With r²SCAN+SOC, we obtain for a neutral silver vacancy (VAg) (next to 9 Ag and 3 Au) in AuAg3 (C2/m) (36-atom cell, Ag-rich) (remark: doubtful: it includes the strain energy of another functional's geometry) a formation energy of 0.79 eV.